At the HSE06@PBE level, Sr2YInTe5 in P21 (on the lattice of Ba2YInTe5) shows a computed band gap of 1.36 eV.
According to LDA, Cr2OSBr2 in Pmm2 (remark: doubtful: the gap is so narrow that the bands may be crossed or inverted) has a computed band gap of 0.06 eV.